* isolated neutral Ni–Sn atom pair, lowest-energy state found, with respect to the isolated atoms: scalar-relativistic r2SCAN (remark: not checked against measurements) potential energy of interaction with the atoms 1.3 Å apart 37.71 eV, potential energy of interaction with the atoms 1.4 Å apart 23.18 eV, potential energy of interaction with the atoms 1.5 Å apart 13.81 eV, potential energy of interaction with the atoms 1.6 Å apart 7.533 eV, potential energy of interaction with the atoms 1.8 Å apart 0.950 eV, potential energy of interaction with the atoms 2 Å apart -1.573 eV
* gas-phase bond fission of HfCl3(NCO) yielding HfCl2(NCO) + Cl: PBE0-D3(BJ)//ωB97X-D3(BJ) (remark: not checked against measurements) bond cleavage energy at 0 K 5.23 eV
* trimethylaluminum on Si(100)(2×1) with each dimer atom capped by one F, molecular adsorbate, areal density 0.85 nm⁻²: r2SCAN+rVV10 (remark: at best metastable, as a reacted form is lower in r2SCAN+rVV10) minimum Al-F distance between adsorbate Al and surface F 2.07 angstrom, largest Δd(Al-C) on adsorption 0.015 angstrom, largest Δd(C-H) on adsorption 0.010 angstrom
* m-ZrO2, diffusion of interstitial Au, path: the lowest for long-range travel within one plane, charge +3: GGA-PBEsol (remark: not checked against measurements) E_m 3.74 eV
* alpha-GaN, N antisite on the Ga site (NGa), spin state with total moment 1 μB for defect charge -1 and 2 μB for defect charge -2: HISS (remark: the spin is unsure; this method missed its lab check) (-/2-) level relative to the valence band maximum 2.88 eV, (-/2-) level's depth below the conduction band minimum 1.17 eV
* amorphous SiO2 with 4.1 OH per nm², F atom (bonded to Ta; F-Ta 1.84 Å) of intact adsorbed TaF5, coverage 0.69 per nm²: r2SCAN ΔSCF on r2SCAN+rVV10 geometries (remark: its lab check passed, but had no case like this; one small patch, and a learned potential made the glass; the surface is metastable, as it has a lower form) F 1s binding energy (referenced to the vacuum level of the adsorbate-free surface, calibrated to one measured line) 692.08 eV
* Σ9 (771)/(-5-57)[1-10] asymmetric tilt grain boundary in diamond-cubic Ge: r²SCAN (remark: a lower structure may exist) distance from the center of the largest interstitial hole to the nearest nucleus 2.96 angstrom
* F_O defect in a-In-Ga-Zn-O with a cation ratio of In:Ga:Zn = 5:1:6, charge +1, as a fluoride ion, with F bonded to In at 2.04 Å, In at 2.35 Å, In at 2.41 Å, In at 2.54 Å: r²SCAN (remark: a learned potential made the glass) highest harmonic frequency from a partial Hessian of the defect atoms only 476 cm^-1, QTAIM charge of that F atom -0.80 e
* reaction MoCp2Cl2* + O* → Mo(cyclo[CCHCHCHCH])CpCl2* + OH* on Mo(110): RPBE//rev-vdW-DF2 (remark: the path may rise further; the barrier may be far too high, as the path may not begin at the reactant's lowest pose; only an estimate, as no saddle converged; further bonds break past the saddle) activation barrier with respect to the separately adsorbed reactants 0.49 eV
* non-crystalline HfO2 with 6.7 surface OH groups per square nanometer, bis(cyclopentadienyl)dimethylhafnium adsorbed on a full inhibitor layer of acetic acid (bound by AcOH + OH* → C2H3O2* + H2O; 6.7 per nm²), less one molecule per cell,, cell footprint 1.19 nm²: HSE06-D3(BJ)//r2SCAN+rVV10 (remark: not checked against measurements; one patch of a glass that a learned potential made) energy of molecular adsorption, with negative values meaning bound -0.77 eV
* gaseous GaH3(NCMe)⁻, doublet, anion of: (acetonitrile)trihydridogallium: ωB97X-D3(BJ) zero-point energy 1.760 eV
* hydroxylated β-Ga2O3(010) slab with initial terminal and bridging OH densities of 5.8 and 5.8 nm⁻², respectively, and Br in place of 5.8 OH per nm², removal of one surface atom as GaBr3(g), simulation cell with a 1.37 nm² cross-section parallel to the surface: rev-vdW-DF2//r2SCAN+rVV10 (remark: not checked against measurements; an upper bound) E_removal (easiest site found, any ligands from the surface) 3.04 eV
* zinc-blende GaSb in F-43m, interstitial Mo: DD-RSH-CAM (remark: an unsure finite-size correction; a lower state may be missing; spin-orbit coupling matters here, and is left out; less sure for a partly filled d or f shell; a charge may not be stable; this method missed its lab check) (2+/+) level relative to the valence band maximum 0.10 eV, (2+/+) level's depth below the conduction band minimum 0.92 eV
* ε-Au3In, a < b setting: r2SCAN + Boltzmann transport (remark: this method missed its lab check) electron-phonon resistivity at 295 K along [100] 9.26 μΩ·cm, phonon-limited electrical resistivity along b at 295 K 12.0 μΩ·cm, electron-phonon resistivity at 295 K along [001] 12.6 μΩ·cm, direction-averaged phonon-limited resistivity at 295 K 11.1 μΩ·cm
* [WOCl(OH)2(H2O)2] species in an aqueous medium, S = 1/2 state in an octahedral environment: ωB97M-V/SMD//B3LYP-D4 with 12 explicit outer waters total outer-water charge (IAO) 0.19 e
* substrate-free Hf0.5Zr0.5O2 film 8 cation layers thick, cut parallel to the (-101) plane of the monoclinic P21/c crystal, Hf and Zr occupying alternate planes, +1.5% equibiaxial strain, adsorbate-free: r2SCAN+rVV10 (remark: not checked against measurements) ⟨M–O⟩ bond length of 2-coordinated surface O atoms 2.00 angstrom, average q_Bader of surface O bound to 2 cations -1.29 e, ⟨M–O⟩ bond length of 3-coordinated surface O atoms 2.11 angstrom, average q_Bader of surface O bound to 3 cations -1.31 e